1. Ga₂TeSe (space group P3m1, No. 156): PBE+D3(BJ) (remark: without LO-TO splitting) highest optical phonon frequency at Γ 293 1/cm
2. YSc4N5 (space group I4/mmm), neutral N vacancy (next to 5 Sc and 1 Y), 50-atom cell, from the pure elements: MACE-MPA-0 (machine-learned potential) formation enthalpy 2.90 eV
3. rock salt ScBi: DFT-PBEsol density of states within about 0.2 eV of the Fermi energy 0.197 states/eV per atom, ⟨vF⟩ 6.487 10⁵ m/s
4. NaNbO₃ (space group R3c, No. 161): PBE0@PBE computed energy band gap 5.48 eV; vs lab value: NaNbO3 (perovskite, Pbcm): band gap 3.3 eV
5. SnGeO4 (space group Cmmm), (010) surface, 6.6 Å film: DFT-PBE ⟨dNN⟩ 1.946 Å, vertical distance between the film's topmost and bottommost nuclei 6.098 Å, separation of the closest pair of atoms 1.855 Å
6. Fe₂PtNi (space group Pmmm, No. 47): PET-OMat-S (machine-learned potential) bulk modulus 177 GPa
7. RbMgH3 (space group Pm-3m): PBE+D3 computed widest gap in the density of states around EF 2.303 eV, computed ε(lowest unoccupied) − ε(highest occupied) 2.303 eV
8. ZrTiSi2 (space group Pmn21), (100) surface, 3.7 Å film: DFT-PBE surface energy 1.88 J m-2
9. half-Heusler TiNiSn (space group F4̄3m, No. 216), neutral interstitial Ni, 24-atom supercell, referenced to the pure elements: DFT-PBEsol formation enthalpy 0.24 eV
10. Th₂SiGe(0 1 0) surface (space group Pmc2₁, No. 26), 5.9 Å slab: DFT-PBEsol surface energy 1.53 J m-2
11. Sb₄SeSTe₄ (space group Pm, No. 6): DFT-PBE V/N 33.0 Å³/atom
12. Ti₂ReRu (space group Fm3̄m, No. 225), substitutional vanadium on the Re site, substituted fraction x = 1/8: DFT-PBE density of states within about 0.4 eV of the Fermi energy 0.641 states/eV per atom, spin polarization ratio near the Fermi energy 1.93 %, cell spin magnetic moment 2.298 Bohr magnetons, largest single-site spin moment (m_max) 1.735 Bohr magnetons
13. SrCaCrReO6 (space group F-43m): SCAN (remark: doubtful) computed energy band gap 0.00 eV
14. CoFe(1 1 0) surface (space group Pm3̄m, No. 221), 9.9 Å slab: DFT-PBEsol total magnetic moment per atom 2.22 Bohr magnetons per atom
15. MoSSe (space group Imm2), sheet, 1 layer: vdW-DF2 electron affinity χ 4.21 eV
16. InAl₃GaSb₅ (space group Pm, No. 6): DFT-PBEsol (remark: doubtful: the k-mesh, or the interpolation on it, may be too coarse) a-axis lattice constant 7.612 Å, unit-cell parameter b 4.419 Å, lattice constant c 18.12 Å, lattice angle β of the conventional cell 97.89 °